Simulation summary

Crystal & Case & Functional & Remark & Relative energy E_rel (reference: same electrode/film/electrode stack with a polar film) [meV per formula unit] & Contribution of both interfaces and the field to the energy difference from the polar capacitor [J/m²] \\
\hline
zero-bias (short-circuit) capacitor with Ru(0001) contacts on both faces of a P42/nmc Hf0.5Zr0.5O2(100) layer & 8 cation planes thick, ordered alloy, clamped to the polar phase's lattice, pseudocubic indices, fourfold axis in the plane along the polar phase's long axis, hcp Ru strained to fit the film, abrupt single-domain model & RPBE on r²SCAN+rVV10 geometries & not checked against measurements; the electrode is strained by up to 5.9% & 79 & 0.15 \\